DFT results

HSE06 run on Si-I, H interstitial defect neighboring an O interstitial defect, 0 charge state, S = 1/2, symmetry close to Cs (remark: this charge is never the stable one; probably depends on the cell's size) finished: integrated spin density summed over all H sites = 0.06 electrons, integrated spin density summed over all O sites = 0.01 electrons, integrated spin density summed over all Si sites = 0.92 electrons
r2SCAN ΔSCF on r2SCAN+rVV10 geometries run on bare amorphous InGaZnO4, F atom (in ClF2; bonded to Cl) of reacted ClF3 (split into ClF2 (on In and O) and F (on Zn)), coverage 0.86 per nm² (remark: not checked against measurements; one small patch, and a learned potential made the glass; other products may be lower; less sure, as electrons probably drifted into a level that the hole pulls down) finished: F 1s BE shift (ref. average of the inequivalent Cl-bonded F atoms in ClF3 gas) = -0.98 eV, final-state (screening) part of the F 1s shift (relative to F bonded to Cl in gaseous ClF3, the mean over its unlike such atoms) = -1.90 eV